Computed values

## Sc3Y2Al3N8 (Cm), on the lattice of Sc3In2Al3N8
LDA results
electron effective mass m*: 0.51 m0

## SrSnBr4 (P4/nmm)
LDA results
electron effective mass m*: 0.52 m0

## Ga₃NP₂ (Cmc2₁), uniaxially strained by +2.4% along [001]
vdW-DF-cx results
electron effective mass m*: 0.11 m0

## WMo4S10 (Cm)
LDA results
remark: doubtful
electron effective mass m*: 0.59 m0

## WTeMo2O12 (P4), -2.25% biaxial strain in the (100) plane, other dimensions held
GLLB-SC results
remark: doubtful
electron effective mass m*: 0.37 m0

## KO₆Ti₂Y (P4/mmm), at the lattice parameters of KYHf₂O₆
PBE results
remark: doubtful
electron effective mass m*: 0.68 m0

## In2AlN3 (P-3m1), at 8 GPa
PW91 results
electron effective mass m*: 0.16 m0

## Ge3Si (R-3m)
PBEsol results
remark: doubtful: the gap is so narrow that the bands may be inverted
electron effective mass m*: 0.03 m0